{"formula": "wurtzite gallium mononitride", "sg": "No. 186", "case": "iron interstitial (Fe_i), charge +1, spin 3/2, about C3v symmetry, nucleus: Ga with 4 N at 1.94 to 1.95 Å, 3.83 Å from the atom with the most spin, mean of 3 alike", "xc": "HSE06", "remark": "the isotropic part lacks core polarization", "gallium-69 hyperfine parameter along the principal axis of weakest coupling [MHz]": 0.23, "gallium-69 hyperfine parameter along the principal axis of second-strongest coupling [MHz]": -0.44, "principal value of A(⁶⁹Ga) with the greatest magnitude [MHz]": -1.08}